Calculated properties

PBEsol gives BaC$_{2}$ (C2/m) a static ε$_{r}$ of 10.6.